compound & space group & system & method & calculated band gap Eg [eV] \\
\hline
KSr2AsO & P4/mmm & - & rMS-RPBEl & 0.92 \\
Mg2Hg2ZnS5 & R3m & (11-20) plane strained biaxially by -2.25%, remaining dimensions unchanged & DFT (r2SCAN) & 0.96 \\